Computed values

Compound; Method; Remark; 0 K thermochemical threshold energy [eV]
the gas-phase dissociative ionization e⁻ + SiF3(OtBu) → SiF2(OtBu)⁺ + F + 2 e⁻; ωB97M-V//ωB97X-D3(BJ); not checked against measurements; 14.40